DFT results

[BLYP] CaPb2Te3 in No. 71, +0.5% uniaxial strain along [010]: conduction-band effective mass = 0.17 m₀
[TASK] LaSrO2Br in No. 107 (remark: doubtful): conduction-band effective mass = 0.77 m₀
[DFT-PBEsol] LaInS2 in No. 166, +3% biaxial strain in the (0001) plane, other dimensions held (remark: doubtful): conduction-band effective mass = 0.84 m₀
[MS1] YBrClI in No. 2: conduction-band effective mass = 1.30 m₀